Simulation summary

We ran r2SCAN on NiGaSn (space group Cmce, orthorhombic) and found that its volumetric mass density is 8.12 g cm⁻³, its energy relative to competing phases is 132 meV atom⁻¹, its cohesive energy Ec is 3.74 eV atom⁻¹ and its DOS(EF) is 0.31 per eV per atom.
We ran r2SCAN on the Bi2Sb2SiO8 (210) surface (space group Pcca, orthorhombic) and found that its specific surface energy is 0.46 J m-2.
We ran r2SCAN on Hf4TiC4N (space group C2/m) and found that its bulk modulus B is 253 GPa.
We ran r²SCAN+rVV10 on K13Sc24S40 (space group R-3m, rhombohedral) and found that its net magnetization is 0.00 μ_B/atom.
We ran G0W0 from r²SCAN (with r²SCAN's spin-orbit coupling added) on SiTeSe (space group P21/c) and found that its theoretical Eg^dir (G0W0+SOC) is 3.04 eV and its theoretical ΔEg (direct minus fundamental, SOC-corrected G0W0) is 0.10 eV.
When Y6AlGe2S14 (space group P3) is calculated with r2SCAN, the net magnetization is 0.00 μ_B/atom.
We ran r²SCAN+rVV10 on HgBeTe2 (space group I-42d, tetragonal) and found that its volumetric mass density is 6.97 g cm⁻³, its energy relative to competing phases is 13 meV atom⁻¹ and its cohesive energy Ec is 2.71 eV atom⁻¹.
When the Ac3P2S (103) surface (space group Immm, orthorhombic) is calculated with r²SCAN+rVV10, the specific surface energy is 0.79 J m-2.